{"formula": "Si: silicon with 1 B added and 3 Si removed, structure faab14", "xc": "DFT (r2SCAN)", "energy relative to the starting structure [eV]": -2.56}